Simulation summary

At the r2SCAN+U level, titanium tantalum molybdenum oxide (TiTaMoO6) (No. 162) shows a ΔHf of -2.87 eV per atom.

According to DFT-r2SCAN, IrF5 (iridium pentafluoride) (No. 15) has a magnetization M of 0.00 μB per atom.

At the DFT-r2SCAN level, thorium carbide (Th7C5) (No. 71) shows a density ρ of 10.45 g/cm3, a crystal binding energy relative to isolated atoms of 6.99 eV per atom and a density of states at the Fermi level of 0.64 per eV per atom.

According to r2SCAN+U fit to orders, mean field, manganese vanadium oxide (Mn2VO6) (No. 136) (transition: Curie) has a mean-field estimate of the Curie point from Jij fitted to spin-configuration energies of 278 K.